First-principles data

Calculations on the reaction O-V(NEtMe)3* → O-VH(NEtMe)2* + MeN=CHMe (β-hydride elimination; following O-H* + V(NEtMe)4 → O-V(NEtMe)3* + HNEtMe; the grafted V is bonded to one O of the surface) on silanol-terminated SiO2(101) in the α-cristobalite structure, α_OH = 4.9 OH/nm² (single silanols only) (A = 1.63 nm² per surface cell) with HSE06-D3(BJ)//r²SCAN+rVV10 (remark: not checked against measurements) yield an activation barrier of 1.96 eV, a reverse barrier (from the adsorbed products) of 0.60 eV and an overall barrier (largest rise from any state to a later one, desorption included) of 2.24 eV.
Calculations on the ligand transfer F* + SiCl2(CH3)2 → Cl* + SiFCl(CH3)2, which hands Cl to a top Zr atom (originally bonded to 6 F) on beta-ZrF4 (-111) (surface area of 1.80 nm² per cell) with RPBE//r²SCAN+rVV10 (remark: r2SCAN+rVV10 missed its lab check on barriers; the barrier may be largely the molecule's release from another site) yield an activation barrier (from the adsorbed state) of 0.71 eV, a transition-state energy (relative to the separated reactants) of 1.20 eV, a reverse barrier (from the adsorbed products) of 0.79 eV and an overall barrier (largest rise from any state to a later one, desorption included) of 1.20 eV.
Calculations on the reaction Ge-H* + Ti(OiPr)4 → Ge-OiPr* + TiH(OiPr)3 (ligand's swap with surface hydrogen) on Ge(100)-(2×1):H, one H per surface dimer atom (A = 1.28 nm² per surface cell) with HSE06-D3(BJ)//r²SCAN+rVV10 (remark: not checked against measurements; crowded by its periodic images) yield an activation barrier (from the adsorbed state) of 1.31 eV, a transition-state energy (relative to the separated reactants) of 0.33 eV and a reverse barrier (from the adsorbed products) of 0.12 eV.
With RPBE//r²SCAN+rVV10, we obtain for the reaction NH3(g) + C2H5* → NH2* + C2H6(g) (exchange with a surface group; the molecule's H atom bonds to the surface group's C atom, and the rest of the molecule stays on the surface) at a surface Ga atom on otherwise H-covered GaN(0001) (H on three top atoms in four, a neighbouring Ga bears H, 1.05 nm² cell) (remark: not checked against measurements; the barrier may be largely the molecule's release from another site) an activation barrier (from the adsorbed state) of 1.40 eV, a transition-state energy (relative to the separated reactants) of 0.24 eV and a reverse barrier (from the adsorbed products) of 0.52 eV.
With RPBE//r²SCAN+rVV10, we obtain for the reaction Br* + H* → HBr(g) (recombinative desorption) at facing atoms of two dimer rows (Si-Br and Si-H) on otherwise H-passivated Si(001)-(2 × 1) surface (in-plane supercell area of 2.36 nm²) (remark: r2SCAN+rVV10 missed its lab check on barriers; no saddle was found) an activation barrier of 2.84 eV.
Calculations on the reaction O-H* + SiH2(NEt2)2 → O-SiH2(NEt2)* + HNEt2 (first ligand exchange) on hydroxylated monoclinic HfO2(-111) with 2.3 terminal OH, 2.3 bridging OH and 2.3 H2O per nm² (A = 1.31 nm² per surface cell) with HSE06-D3(BJ)//r²SCAN+rVV10 (remark: r2SCAN+rVV10 missed its lab check on barriers; a lower path may exist; other bonds change too) yield an activation barrier (from the adsorbed state) of 1.14 eV, a transition-state energy (relative to the separated reactants) of -0.09 eV, a reverse barrier (from an intermediate) of 1.49 eV and an overall barrier (largest rise from any state to a later one, desorption included) of 1.14 eV.
Calculations on the reaction O-H* + ZnEt2 → O-ZnEt* + C2H6 (first ligand exchange) on hydroxylated (110) face of rutile SnO2 with 4.7 terminal OH and 4.7 bridging OH per nm² (A = 1.29 nm² per surface cell) with HSE06-D3(BJ)//r²SCAN+rVV10 (remark: r2SCAN+rVV10 missed its lab check on barriers; charge probably enters the slab's conduction band, so it's sensitive to the k-mesh and method; its electronic state is in doubt; sensitive to the slab's thickness; the path was followed in a higher electronic state; the surface has already gained unpaired spins) yield an activation barrier (from the adsorbed state) of 0.36 eV.
With r²SCAN on r²SCAN+rVV10 geometries, we obtain for the reaction Si-O + H2S → Si-SH + H-O of one molecule with one Si-O bond in vitreous Si2N2O (at the bond site of the lowest-energy saddle point identified) (remark: barely checked against measurements; a learned potential made the glass; probably about 0.2 eV too low, to judge by coupled cluster on molecules; the attacked bond doesn't fully break) an activation barrier (from the molecule's lowest state beside the bond) of 0.58 eV.
Calculations on the etch step (*N)2(*NH)SiH + HF(g) → (*N)2SiHF···*NH2 (HF adding across the Si-N back bond (to *NH)) on β-Si3N4(0001) with 6.0 NH2 and 6.0 NH per nm² (1.50 nm² cell) with HSE06-D3(BJ)//r²SCAN+rVV10 with a CCSD(T) cluster correction (remark: r2SCAN+rVV10 missed its lab check on barriers; a higher saddle may lie on the way) yield an activation barrier (from the adsorbed state) of 1.34 eV.
Calculations on the ligand transfer F* + HCl → Cl* + HF, which hands Cl to a top Hf atom (originally bonded to 6 F) on HfF4(-111) (1.78 nm² cell) with ωB97M-V//r²SCAN+rVV10 (remark: r2SCAN+rVV10 missed its lab check on barriers; the barrier may be largely the molecule's release from another site) yield an activation barrier (from the adsorbed state) of 0.52 eV, a transition-state energy (relative to the separated reactants) of 0.05 eV and a reverse barrier (from the adsorbed products) of 0.19 eV.
Calculations on the etch step *NH + HCl(g) → Cl (on 2 Mo) + *NH-H (HCl splitting its H-Cl bond; once the site has reacted with 1 HCl) on bare β-Mo2N(001) (1.44 nm² cell) with rev-vdW-DF2//r²SCAN+rVV10 (remark: not checked against measurements; a barrierless path may exist; a higher saddle may lie on the way; a lower path may exist; its electronic state is in doubt; r2SCAN+rVV10's magnetism here may be an artefact; the saddle covers only a later part of the step; the surface is metastable, as it has a lower form) yield an activation barrier (from the start of the path) of 1.40 eV and a transition-state energy (relative to the separated reactants) of -0.91 eV.
With rev-vdW-DF2//r²SCAN+rVV10, we obtain for the reaction AsH2* → AsH* + H* (decomposition of an adsorbed fragment; the group's H moves to a surface As atom that is three or more bonds from its site) at two bonded surface atoms (In-AsH2 and As-H) on otherwise clean InAs(110) (1.57 nm² cell) (remark: r2SCAN+rVV10 missed its lab check on barriers; a higher saddle may lie on the way; the surface rearranged as it relaxed) an activation barrier of 1.09 eV and a reverse barrier of 0.30 eV.
Calculations on the reaction Si-O + HBr → Si-Br + H-O of one molecule with one Si-O bond in vitreous HfSiO4 (at the bond site of the lowest-energy saddle point identified) with rev-vdW-DF2 on r²SCAN+rVV10 geometries (remark: barely checked against measurements; a learned potential made the glass; probably about 0.2 eV too low, to judge by coupled cluster on molecules; the search is unsure in glasses with a metal; the molecule may have easier ways to react; counts from a state in which the molecule or bond has already parted; the attacked bond doesn't fully break; a higher saddle may lie on the way; the molecule is no longer intact at the start) yield an activation barrier (from the molecule's lowest state beside the bond) of 0.45 eV.
Calculations on the reaction O-H* + InEt3 → O-InEt2* + C2H6 (first ligand exchange) on hydroxylated α-Al2O3(0001) surface with 15.3 nm⁻² of bridging OH (in-plane supercell area of 1.37 nm²) with rev-vdW-DF2//r²SCAN+rVV10 (remark: r2SCAN+rVV10 missed its lab check on barriers) yield an activation barrier (from the adsorbed state) of 0.99 eV, a transition-state energy (relative to the separated reactants) of -0.22 eV, a reverse barrier (from the adsorbed products) of 1.70 eV and an overall barrier (largest rise from any state to a later one, desorption included) of 0.99 eV.
Calculations on the etch step *OH + *OH → *O + H2O(g) (H2O forming from OH and a neighbouring OH; once the site has reacted with 2 HF) on unpassivated hexagonal La2O3(0001) (simulation cell of 1.20 nm²) with HSE06-D3(BJ)//r²SCAN+rVV10 (remark: not checked against measurements; a higher saddle may lie on the way; other bonds change too; the initial surface may have a lower form; the saddle covers only a later part of the step) yield an activation barrier of 0.76 eV and an overall barrier (largest rise from any state to a later one, desorption included) of 1.28 eV.
Calculations on the reaction CH3* + H* → CH4(g) (recombinative desorption) at two bonded surface atoms (In-CH3 and P-H) on otherwise clean InP(111)A-2×2 (1.80 nm² cell) with rev-vdW-DF2//r²SCAN+rVV10 (remark: r2SCAN+rVV10 missed its lab check on barriers; a higher saddle may lie on the way) yield an activation barrier of 1.61 eV and a reverse barrier (from the adsorbed products) of 2.13 eV.